Calculated properties

DFT (r2SCAN) predicts that the (112) surface of SrPdF4 [I4/mcm] (ending in F over 2 F) has a surface formation energy of 0.73 J/m2.